According to rev-vdW-DF2, Al(N(CH3)2)2I adsorbed on Al/Cu-terminated η2-CuAl(001) (axes b < c < a) (remark: this method missed its lab check on binding energies) has a harmonic Gibbs free energy of adsorption at 10 Pa and 200 °C of -1.61 eV, a harmonic Gibbs free energy of adsorption at 10 Pa and 300 °C of -1.28 eV and a harmonic Gibbs free energy of adsorption at 10 Pa and 400 °C of -0.95 eV.

According to optB88-vdW//rev-vdW-DF2, CH3OH adsorbed on Al/Ru-terminated RuAl(110) (remark: the same calculation in rev-vdW-DF2 missed its lab check on binding energies) has a harmonic Gibbs free energy of adsorption at 10 Pa and 200 °C of 0.47 eV, a harmonic Gibbs free energy of adsorption at 10 Pa and 300 °C of 0.70 eV and a harmonic Gibbs free energy of adsorption at 10 Pa and 400 °C of 0.93 eV.

According to optB88-vdW//rev-vdW-DF2, CH3NH2 adsorbed on Al-terminated D023-ZrAl3(110) (remark: the same calculation in rev-vdW-DF2 missed its lab check on binding energies) has a harmonic Gibbs free energy of adsorption at 10 Pa and 200 °C of 0.10 eV, a harmonic Gibbs free energy of adsorption at 10 Pa and 300 °C of 0.34 eV and a harmonic Gibbs free energy of adsorption at 10 Pa and 400 °C of 0.58 eV.

According to rev-vdW-DF2, H₂O on Al-terminated NiAl(100) (remark: this method missed its lab check on binding energies) has a harmonic Gibbs free energy of adsorption at 10 Pa and 200 °C of 0.23 eV, a harmonic Gibbs free energy of adsorption at 10 Pa and 300 °C of 0.45 eV and a harmonic Gibbs free energy of adsorption at 10 Pa and 400 °C of 0.66 eV.